{"formula": "Sc2In3Ga3", "sg": "Pmmm", "xc": "r2SCAN", "resistivity times mean free path along worst axis [×10⁻¹⁶ Ω m²]": 14.3}
{"formula": "AlBa2Sb2", "sg": "Ibam", "xc": "r²SCAN+rVV10", "resistivity times mean free path along worst axis [×10⁻¹⁶ Ω m²]": 39.4}
{"formula": "In5Pd4Ir", "sg": "P4/mmm", "xc": "r2SCAN", "resistivity times mean free path along worst axis [×10⁻¹⁶ Ω m²]": 12.8}
{"formula": "PtPd2Sc5", "sg": "I4/mcm", "xc": "r2SCAN", "resistivity times mean free path along worst axis [×10⁻¹⁶ Ω m²]": 32.1, "spin polarisation of current [%]": 5}
{"formula": "Ni4Fe", "sg": "I4/m", "xc": "r2SCAN", "resistivity times mean free path along worst axis [×10⁻¹⁶ Ω m²]": 8.12, "spin polarisation of current [%]": 74}
{"formula": "NiCoSi", "sg": "Pnma", "xc": "r2SCAN", "resistivity times mean free path along worst axis [×10⁻¹⁶ Ω m²]": 17.1, "spin polarisation of current [%]": 57}
{"formula": "LaWON2", "sg": "P21/c", "xc": "r2SCAN", "resistivity times mean free path along worst axis [×10⁻¹⁶ Ω m²]": 39.9}
{"formula": "Ga2Sr4Ba", "sg": "Cmmm", "xc": "r2SCAN", "resistivity times mean free path along worst axis [×10⁻¹⁶ Ω m²]": 52.9}
{"formula": "Ga2TaHf3", "sg": "Fmm2", "xc": "r2SCAN", "resistivity times mean free path along worst axis [×10⁻¹⁶ Ω m²]": 20.6}
{"formula": "CrCo3As4", "sg": "Pm", "xc": "r2SCAN", "resistivity times mean free path along worst axis [×10⁻¹⁶ Ω m²]": 94.3}
{"formula": "HfZr5Ru4", "sg": "P4/mmm", "xc": "r2SCAN", "resistivity times mean free path along worst axis [×10⁻¹⁶ Ω m²]": 30.5}
{"formula": "Zn9Cu3Zr", "sg": "C2/m", "xc": "r2SCAN", "resistivity times mean free path along worst axis [×10⁻¹⁶ Ω m²]": 16.1}
{"formula": "Ni2La2Ge2C", "sg": "C2/m", "xc": "r2SCAN", "resistivity times mean free path along worst axis [×10⁻¹⁶ Ω m²]": 26.8}
{"formula": "GaMnNbC", "sg": "P-3m1", "xc": "r2SCAN", "resistivity times mean free path along worst axis [×10⁻¹⁶ Ω m²]": 50.7, "spin polarisation of current [%]": 7}
{"formula": "LaIrGeN", "sg": "P4/nmm", "xc": "r2SCAN", "resistivity times mean free path along worst axis [×10⁻¹⁶ Ω m²]": 25.5}
{"formula": "Ca2MgAu4Si3", "sg": "P-4m2", "xc": "r2SCAN", "resistivity times mean free path along worst axis [×10⁻¹⁶ Ω m²]": 14.4}
{"formula": "Au3CoTi8", "sg": "P4/mmm", "xc": "r2SCAN", "resistivity times mean free path along worst axis [×10⁻¹⁶ Ω m²]": 67.2}
{"formula": "AlZnRh2Ca2", "sg": "Ibam", "xc": "r2SCAN", "resistivity times mean free path along worst axis [×10⁻¹⁶ Ω m²]": 31.5}
{"formula": "Al2Fe3Si", "sg": "P-3m1", "xc": "r2SCAN", "resistivity times mean free path along worst axis [×10⁻¹⁶ Ω m²]": 16.0}
{"formula": "Sc2Y2CSb2", "sg": "I4/mmm", "xc": "r2SCAN", "resistivity times mean free path along worst axis [×10⁻¹⁶ Ω m²]": 25.4, "spin polarisation of current [%]": 19}
{"formula": "In3Pd4CaBa2", "sg": "P-4m2", "xc": "r2SCAN", "resistivity times mean free path along worst axis [×10⁻¹⁶ Ω m²]": 21.8}
{"formula": "Ga2ZnPdSc4", "sg": "R-3m", "xc": "r2SCAN", "resistivity times mean free path along worst axis [×10⁻¹⁶ Ω m²]": 21.1}
{"formula": "NiAg3Al6", "sg": "Pnnm", "xc": "r2SCAN", "resistivity times mean free path along worst axis [×10⁻¹⁶ Ω m²]": 24.1}
{"formula": "AuHf7C5", "sg": "Cmcm", "xc": "r2SCAN", "resistivity times mean free path along worst axis [×10⁻¹⁶ Ω m²]": 55.8}
{"formula": "Mn3O2F4", "sg": "C2", "xc": "r²SCAN+U", "resistivity times mean free path along worst axis [×10⁻¹⁶ Ω m²]": 223, "spin polarisation of current [%]": 100}
{"formula": "In7Ni4La3", "sg": "C2/m", "xc": "r2SCAN", "resistivity times mean free path along worst axis [×10⁻¹⁶ Ω m²]": 34.9}
{"formula": "SnGaMn4C2", "sg": "P-6m2", "xc": "r2SCAN", "resistivity times mean free path along worst axis [×10⁻¹⁶ Ω m²]": 55.6}
{"formula": "Ni14CrGe", "sg": "P4/mmm", "xc": "r2SCAN", "resistivity times mean free path along worst axis [×10⁻¹⁶ Ω m²]": 14.2, "spin polarisation of current [%]": 16}
{"formula": "InNb12Sb3", "sg": "Pmmm", "xc": "r2SCAN", "resistivity times mean free path along worst axis [×10⁻¹⁶ Ω m²]": 20.9}
{"formula": "AlCo2Zr2", "sg": "Cmmm", "xc": "r2SCAN", "resistivity times mean free path along worst axis [×10⁻¹⁶ Ω m²]": 57.2}
{"formula": "Zn8MgCa3", "sg": "R3m", "xc": "r2SCAN", "resistivity times mean free path along worst axis [×10⁻¹⁶ Ω m²]": 14.0}
{"formula": "V2CoIr", "sg": "P4/mmm", "xc": "r2SCAN", "resistivity times mean free path along worst axis [×10⁻¹⁶ Ω m²]": 13.7}